Within PET-OMAD-S (machine-learned potential), A15 Nb3Au is found to have a G_H of 55.25 GPa, a VRH Young's modulus of 150.2 GPa, a single-crystal elastic constant C11 of 306.8 GPa, a single-crystal elastic constant C12 of 113.9 GPa, a single-crystal elastic constant C44 of 37.37 GPa and a highest Γ-point phonon frequency of the simulation cell of 237.3 1/cm. As measured, SiO2 (amorphous) has a Young's modulus of 73 GPa (bulk), a Poisson's ratio of 0.167 (298 K) and a transverse speed of sound of 3764 m/s (293 K, fused silica). As measured, SiO2 (amorphous, fused silica) has a shear modulus of 31.2 GPa (listed as c44 of the isotropic solid). As measured, SiO2 (quartz, P3121) has a longitudinal speed of sound of 5900 m/s. Within DFT (PBEsol), silica (Ama2, orthorhombic) is found to have a G_H of 30.91 GPa, a VRH Young's modulus of 64.08 GPa, a ν (Hill average) of 0.037, a polycrystalline longitudinal elastic wave velocity v_l of 5.476 km s⁻¹ and a polycrystalline shear wave velocity of 3.798 km s⁻¹. TiSiTa2C4 (P2/m) was studied in PET-MAD-S 1.6 (machine-learned potential), where its G_H equals 150.2 GPa, its VRH Young's modulus equals 377.7 GPa, its ν (Hill average) equals 0.258, its polycrystalline longitudinal elastic wave velocity v_l equals 6.887 km s⁻¹, its polycrystalline shear wave velocity equals 3.935 km s⁻¹ and its θ_D^el equals 596.4 K. Within DFT (PBEsol), InAl4N5 (R-3m) is found to have a G_H of 179.0 GPa, a VRH Young's modulus of 430.9 GPa, a single-crystal elastic constant C11 of 516.7 GPa, a single-crystal elastic constant C12 of 127.8 GPa and a single-crystal elastic constant C13 of 76.65 GPa. Within PET-OMAD-S (machine-learned potential), L12 niobium trialuminide is found to have a G_H of 42.19 GPa, a VRH Young's modulus of 112.5 GPa, a single-crystal elastic constant C11 of 134.9 GPa, a single-crystal elastic constant C12 of 100.4 GPa, a single-crystal elastic constant C44 of 75.61 GPa and a ν (Hill average) of 0.333. Ru3RhAl4 (Pmmm, orthorhombic) was studied in MACE-MPA-0 (machine-learned potential), where its G_H equals 128.4 GPa, its VRH Young's modulus equals 316.9 GPa, its ν (Hill average) equals 0.234, its polycrystalline longitudinal elastic wave velocity v_l equals 6.857 km s⁻¹, its polycrystalline shear wave velocity equals 4.043 km s⁻¹ and its θ_D^el equals 559.1 K. NaGeSb (P3m1) was studied in WC, where its G_H equals 17.96 GPa, its VRH Young's modulus equals 44.96 GPa, its single-crystal elastic constant C11 equals 73.70 GPa, its single-crystal elastic constant C12 equals 18.26 GPa, its single-crystal elastic constant C13 equals 15.90 GPa and its single-crystal elastic constant C33 equals 37.84 GPa. CuAgAl10 (C2/m, monoclinic) was studied in EAM (force field), where its G_H equals 31.02 GPa, its VRH Young's modulus equals 83.30 GPa, its highest Γ-point phonon frequency of the simulation cell equals 306.9 1/cm, its enthalpy of mixing ΔH_mix from the P-3m1 end members AgAl5 and CuAl5 equals 0.536 meV atom⁻¹, its ν (Hill average) equals 0.343 and its polycrystalline longitudinal elastic wave velocity v_l equals 5.873 km s⁻¹. Hf2S (P63/mmc) was studied in r2SCAN meta-GGA, where its G_H equals 84.53 GPa, its VRH Young's modulus equals 211.9 GPa, its single-crystal elastic constant C11 equals 222.4 GPa, its single-crystal elastic constant C12 equals 90.92 GPa, its single-crystal elastic constant C13 equals 93.69 GPa and its single-crystal elastic constant C33 equals 297.4 GPa. Rb3SeO4F (P-43m) was studied in SevenNet-0 (machine-learned potential), where its G_H equals 11.07 GPa, its VRH Young's modulus equals 28.84 GPa, its single-crystal elastic constant C11 equals 35.52 GPa, its single-crystal elastic constant C12 equals 18.86 GPa, its single-crystal elastic constant C44 equals 13.39 GPa and its ν (Hill average) equals 0.303. Ni4MgSb (C2/m, monoclinic) was studied in MACE-MPA-0 (machine-learned potential) (remark: doubtful), where its G_H equals 30.30 GPa, its VRH Young's modulus equals 84.37 GPa, its ν (Hill average) equals 0.392, its polycrystalline longitudinal elastic wave velocity v_l equals 4.646 km s⁻¹, its polycrystalline shear wave velocity equals 1.957 km s⁻¹ and its θ_D^el equals 277.9 K. Sn3ZnSeTe3 (Amm2) was studied in PET-MAD-S 1.6 (machine-learned potential), where its G_H equals 15.16 GPa, its VRH Young's modulus equals 38.45 GPa, its highest Γ-point phonon frequency of the simulation cell equals 159.2 1/cm, its ν (Hill average) equals 0.268, its polycrystalline longitudinal elastic wave velocity v_l equals 2.855 km s⁻¹ and its polycrystalline shear wave velocity equals 1.607 km s⁻¹.